Computed values

| Formula | Symmetry | Theory | Result |
|---|---|---|---|
| tetragonal Sr2Au4Zn3Sn | P-4m2, #115 | r2SCAN | principal component of the electric field gradient at the strontium site 1.54 ×10²¹ V/m²; (Vxx − Vyy)/Vzz at the Sr site 0.59; modulus of the strontium nuclear quadrupole coupling e²Qq/h 11.4 MHz; highest-frequency Sr NQR line 1.84 MHz; principal component of the electric field gradient at the tin site -7.71 ×10²¹ V/m²; (Vxx − Vyy)/Vzz at the Sn site 0.00 |
| Ba3AlAs3 | Pnma | r²SCAN+rVV10 | VB1–VB2 splitting 0.00 eV |
| trigonal CuAuNb2S4 | P-3m1, #164 | r²SCAN shifted to the HSE06 gap | ordinary index no at 589 nm (E ⊥ c) 4.74; refractive index for 589 nm light polarised parallel to the c-axis 4.18 |
| trigonal Ba3NiRu2O9 | P-3m1, #164 | r2SCAN | average spin moment per Ni atom including induced moments 1.91 μ_B; average spin moment per Ru atom including induced moments 2.77 μ_B |
| tetragonal Fe2CoAlC | P4/mmm, #123 | r2SCAN | maximum sphere-projected spin moment 1.98 μ_B |
| orthorhombic Zr6CoPt2 | Amm2, #38 | r2SCAN | density of states at the Fermi energy 0.87 per eV per atom |
| rhombohedral Y3TiFe8 | R3m, #160 | r2SCAN | bulk modulus K 112 GPa |
| trigonal Ti4CSb2P | P-3m1, #164 | r2SCAN | principal component of the electric field gradient at the carbon site 0.16 ×10²¹ V/m²; (Vxx − Vyy)/Vzz at the C site 0.00; principal component of the electric field gradient at the antimony site -19.3 ×10²¹ V/m²; (Vxx − Vyy)/Vzz at the Sb site 0.00; modulus of the antimony nuclear quadrupole coupling e²Qq/h 253 MHz; highest-frequency Sb NQR line 75.9 MHz |
| triclinic C6H20CuN4O6 | P-1, #2 | r²SCAN+rVV10 shifted to the HSE06 gap | long-wavelength index of refraction 1.56; high-frequency dielectric constant 2.44; n(589 nm) 1.58; birefringence Δn at long wavelengths 0.104; 589 nm birefringence 0.111; Abbe coefficient 63 |
| tetragonal KLiZn2O3 | P4_2/mnm, #136 | r²SCAN shifted to the HSE06 gap | photon energy at which the direct absorption coefficient reaches 1 μm⁻¹ 3.62 eV; calculated absorption onset energy minus bandgap 0.01 eV; photon energy at which the direct absorption coefficient reaches 10 μm⁻¹ 4.19 eV; direct absorption coefficient at 589 nm 0.00 per μm; theoretical maximum power conversion efficiency of a 0.5 μm thick solar cell from direct absorption 0.8 % |
| tetragonal Ni2Pd5Cu | I4/mmm, #139 | r2SCAN | ħω_p 4.41 eV; square root of the mean-square Fermi velocity 3.82 ×10⁵ m/s; product of resistivity and mean free path 10.7 ×10⁻¹⁶ Ω m²; lowest free-carrier plasma energy 4.02 eV; largest principal value of ωp 5.09 eV; figure of merit ρλ along the optimal transport axis 7.92 ×10⁻¹⁶ Ω m² |
| orthorhombic LiCeEuSe3 | Cmcm, #63 | r²SCAN+rVV10 | V/N 25.8 Å³/atom |
| trigonal Fr2NpF6 | P-3m1, #164 | r²SCAN shifted to the HSE06 gap | photon energy at which the direct absorption coefficient reaches 1 μm⁻¹ 7.57 eV; calculated absorption onset energy minus bandgap 3.42 eV; photon energy at which the direct absorption coefficient reaches 10 μm⁻¹ 8.01 eV; direct absorption coefficient at 589 nm 0.00 per μm; theoretical maximum power conversion efficiency of a 0.5 μm thick solar cell from direct absorption 0.0 % |
| CaNiRhAs2 | I-4m2 | r2SCAN | interband contribution to ε2 at 3 eV 8.9; interband contribution to ε2 at 5 eV 5.9 |
| monoclinic Na3La2TmTe6 | C2/m, #12 | r²SCAN+rVV10 shifted to the HSE06 gap | long-wavelength index of refraction 2.59; high-frequency dielectric constant 6.68; n(589 nm) 2.91; birefringence Δn at long wavelengths 0.152; 589 nm birefringence 0.254; photon energy at which the direct absorption coefficient reaches 1 μm⁻¹ 2.75 eV |
| NaAg3Cl4 | I-42m | r²SCAN+rVV10 shifted to the HSE06 gap | long-wavelength index of refraction 1.91; high-frequency dielectric constant 3.65; n(589 nm) 1.96; birefringence Δn at long wavelengths 0.124; 589 nm birefringence 0.137; Abbe coefficient 24 |